Simulation summary

Task: estimate the HSE06 result for a near-interface Si dangling bond with two Si and one O back-bonds at SiO$_2$ on Si-strained Si$_{0.75}$Ge$_{0.25}$(001) (0.8 Å deep in Si$_{0.75}$Ge$_{0.25}$, measured from interface 2) (remark: one site in one model; this method failed its lab check on Si and SiC).
Answer: defect transition level (+1/0) above E$_V$ of Si$_{0.75}$Ge$_{0.25}$ 0.31 eV, thermodynamic transition level (+1/0), energy below the conduction band edge of Si$_{0.75}$Ge$_{0.25}$ 0.60 eV, thermodynamic transition level ε(+1/0) relative to the valence band maximum of amorphous SiO$_2$ 4.70 eV and separation between the amorphous SiO$_2$ conduction-band edge and the +1/0 trap level, E$_C$ − E$_t$ 2.77 eV